Computed values

formula & symmetry & theory & remark & mixing energy relative to CsSnFBr2 and CsGeFBr2 in the P21/m structure [meV atom⁻¹] \\
\hline
Cs2SnGeF2Br4 & Pm & r²SCAN & doubtful: the cell and its end members may not have kept one structure & 1.507 \\